- CuAu-ordered GaAlAs<sub>2</sub> (No. 115), vanadium on the gallium site, atomically ordered alloy: DFT (r2SCAN) Bader charge of the V atom (defect charge 0) 1.24 e, Bader charge of the V atom (defect charge -1) 1.12 e